Calculated properties

Compound	System	Functional	Remark	Result
amorphous In-Ga-Zn-O (In:Ga:Zn = 1:3:2)	Zn atom (bonded to 4 O at 1.91 to 2.14 Å), quenched structure 5, no defects	LAK on r2SCAN geometries	such values missed their lab check; a learned potential made the glass	quadrupole coupling C_Q of ⁶⁷Zn 30.6 MHz
amorphous In-Ga-Zn-O (In:Ga:Zn = 1:1:2)	Zn atom (bonded to 4 O; 2.72 Å from the defect) at interstitial H (charge -1; as H on metal; nearest metals Ga at 1.6 Å, Zn at 2.1 Å, Ga at 2.6 Å, Zn at 2.7 Å and Ga at 3.1 Å)	LAK on r2SCAN geometries	such values missed their lab check; a learned potential made the glass; usually not the lowest form at this charge	quadrupole coupling C_Q of ⁶⁷Zn 24.0 MHz
amorphous In-Ga-Zn-O (In:Ga:Zn = 3:1:2)	Zn atom (bonded to 4 O; 3.98 Å from the defect) at an O vacancy holding two H (charge +2; as one H on metal and a hydroxyl; the missing O was bonded to 4 In; nearest metals In at 2.0 Å, In at 2.2 Å, In at 2.3 Å, In at 2.5 Å and Ga at 3.5 Å)	HSE06 on r2SCAN geometries	such values missed their lab check; a learned potential made the glass; includes a lasting rearrangement of the glass	quadrupole coupling C_Q of ⁶⁷Zn -27.8 MHz
InGaZnO4 (amorphous, low density, 4.75 g/cm³)	Zn atom (bonded to 4 O; 3.54 Å from the defect) at an O vacancy holding two H (charge 0; as two H on metals; the missing O was bonded to 2 In, 1 Ga and 1 Zn; nearest metals Zn at 2.0 Å, Ga at 2.4 Å, In at 2.5 Å, In at 2.5 Å and Ga at 3.3 Å)	HSE06 on r2SCAN geometries	such values missed their lab check; a learned potential made the glass	quadrupole coupling C_Q of ⁶⁷Zn 35.7 MHz
amorphous In-Ga-Zn-O (In:Ga:Zn = 1:3:6)	Zn atom (bonded to 4 O at 1.89 to 1.97 Å), quenched structure 2, no defects	r2SCAN meta-GGA	such values missed their lab check; a learned potential made the glass	quadrupole coupling C_Q of ⁶⁷Zn 7.9 MHz; field-gradient asymmetry η 0.73
amorphous InZnO_x (In/Zn = 1/3)	Zn atom (bonded to 4 O; to 3 O without the defect; 2.63 Å from the defect) at interstitial H (charge -1; as a hydroxyl; nearest metals Zn at 2.4 Å, Zn at 2.5 Å, Zn at 2.6 Å, Zn at 2.6 Å and Zn at 2.7 Å)	r2SCAN meta-GGA	such values missed their lab check; a learned potential made the glass; it may ionize in a larger cell; metals trap two of the electrons, and in HSE06 such forms are almost never as stable as charge +1	quadrupole coupling C_Q of ⁶⁷Zn 26.2 MHz; field-gradient asymmetry η 0.49
amorphous In-Ga-Zn-O (In:Ga:Zn = 4:1:1)	Zn atom (bonded to 4 O; to 5 O without the defect; 3.53 Å from the defect) at interstitial H (charge -1; as a hydroxyl; nearest metals Ga at 2.5 Å, In at 2.6 Å, In at 2.7 Å, Ga at 2.8 Å and In at 3.1 Å)	LAK on r2SCAN geometries	such values missed their lab check; a learned potential made the glass; metals trap two of the electrons, and in HSE06 such forms are almost never as stable as charge +1; includes a lasting rearrangement of the glass	quadrupole coupling C_Q of ⁶⁷Zn -30.3 MHz
amorphous InZnO_x (In/Zn = 1/1)	Zn atom (bonded to 4 O at 1.90 to 2.01 Å), quenched structure 3, no defects	HSE06 on r2SCAN geometries	such values missed their lab check; a learned potential made the glass	quadrupole coupling C_Q of ⁶⁷Zn -16.8 MHz
amorphous In-Ga-Zn oxide (In:Ga:Zn = 1:1:4)	Zn atom (bonded to 3 O; to 4 O without the defect; 2.38 Å from the defect) at an O vacancy holding two H (charge +2; as one H on metal and a hydroxyl; the missing O was bonded to 1 In and 3 Zn; nearest metals Zn at 1.9 Å, Zn at 2.0 Å, Zn at 2.4 Å, In at 2.6 Å and Ga at 3.1 Å)	LAK on r2SCAN geometries	such values missed their lab check; a learned potential made the glass	quadrupole coupling C_Q of ⁶⁷Zn 48.0 MHz
amorphous In-Ga-Zn-O (In:Ga:Zn = 10:1:1)	Zn atom (bonded to 4 O at 1.92 to 2.06 Å), quenched structure 4, no defects	r2SCAN meta-GGA	such values missed their lab check; a learned potential made the glass	quadrupole coupling C_Q of ⁶⁷Zn 17.2 MHz; field-gradient asymmetry η 0.56
amorphous In-Ga-Zn-O (In:Ga:Zn = 4:2:3)	Zn atom (bonded to 4 O; 2.99 Å from the defect) at interstitial H (charge -1; as H on metal; nearest metals Ga at 1.6 Å, Zn at 2.0 Å, In at 2.7 Å, Zn at 3.0 Å and Zn at 3.3 Å)	LAK on r2SCAN geometries	such values missed their lab check; a learned potential made the glass; usually not the lowest form at this charge	quadrupole coupling C_Q of ⁶⁷Zn -22.7 MHz
amorphous In-Ga-Zn-O (In:Ga:Zn = 2:1:3)	Zn atom (bonded to 4 O at 1.92 to 2.07 Å) (the 3rd highest in coupling of 3 such), quenched structure 2, no defects	r2SCAN meta-GGA	such values missed their lab check; a learned potential made the glass	quadrupole coupling C_Q of ⁶⁷Zn 15.9 MHz; field-gradient asymmetry η 0.67
amorphous GaZnO_x (Ga/Zn = 1/1)	Zn atom (bonded to 4 O; 2.45 Å from the defect) at interstitial H (charge +1; as a hydroxyl; nearest metals Zn at 2.4 Å, Zn at 2.4 Å, Zn at 2.5 Å, Ga at 2.6 Å and Ga at 2.7 Å)	HSE06 on r2SCAN geometries	such values missed their lab check; a learned potential made the glass; includes a lasting rearrangement of the glass	quadrupole coupling C_Q of ⁶⁷Zn 15.2 MHz
amorphous GaZnO_x (Ga/Zn = 1/5)	Zn atom (bonded to 4 O; 3.90 Å from the defect) at an O vacancy (charge +2; the missing O was bonded to 4 Zn; nearest metals Zn at 2.4 Å, Zn at 2.5 Å, Zn at 2.5 Å, Zn at 2.7 Å and Zn at 3.6 Å)	HSE06 on r2SCAN geometries	such values missed their lab check; a learned potential made the glass; the sign means little, as η is near 1	quadrupole coupling C_Q of ⁶⁷Zn 38.6 MHz
amorphous In-Ga-Zn-O (In:Ga:Zn = 1:2:1)	Zn atom (bonded to 4 O at 1.95 to 2.01 Å), quenched structure 4, no defects	r2SCAN with semicore states	such values missed their lab check; a learned potential made the glass	quadrupole coupling C_Q of ⁶⁷Zn -17.7 MHz
amorphous In-Ga-Zn-O (In:Ga:Zn = 2:2:1)	Zn atom (bonded to 4 O at 1.89 to 2.02 Å), quenched structure 4, no defects	HSE06 on r2SCAN geometries	such values missed their lab check; a learned potential made the glass	quadrupole coupling C_Q of ⁶⁷Zn -25.6 MHz
amorphous GaZnO_x (Ga/Zn = 1/2)	Zn atom (bonded to 4 O; 3.26 Å from the defect) at interstitial H (charge +1; as a hydroxyl; nearest metals Zn at 2.5 Å, Zn at 2.5 Å, Zn at 2.5 Å, Zn at 2.9 Å and Ga at 2.9 Å)	LAK on r2SCAN geometries	such values missed their lab check; a learned potential made the glass	quadrupole coupling C_Q of ⁶⁷Zn -14.2 MHz
amorphous In-Ga-Zn-O (In:Ga:Zn = 5:1:3)	Zn atom (bonded to 4 O at 1.93 to 2.04 Å) (the lower in coupling of 2 such), quenched structure 3, no defects	LAK on r2SCAN geometries	such values missed their lab check; a learned potential made the glass	quadrupole coupling C_Q of ⁶⁷Zn -12.4 MHz